DFT results

At the DFT (r2SCAN) level, an O–O defect pair (O_i–O_i) in α-Al2O3 (R-3c) (charge +2, C1 symmetry, atom: the defect's O with the shorter distance to its nearest O, with 1 O and 1 Al as neighbours) shows a ∠O–O–Al of 104 °.